crystal, system, method, remark, "kinetic energy of the atoms that stay (at the run's end, after 546 fs) [eV]", "gain in potential energy (at the run's end, after 546 fs) [eV]", "energy carried off by the damping that stands for the surrounding solid (at the run's end, after 546 fs) [eV]"
clean (100) surface of Si0.5Ge0.5 with a p(2×2) arrangement of buckled dimers, "one impact of a neutral 15 eV Ar atom, incident along the normal, aimed at a point 0.1 Å from the highest atom, which is Ge, on a line that passes 0.09 Å from Ge at the top and 1.84 Å from Ge 1.7 Å below the top, slab at 0 K", r2SCAN molecular dynamics, "the slab is thin for this impact; one trajectory, not a mean", 2.74, 7.54, 3.77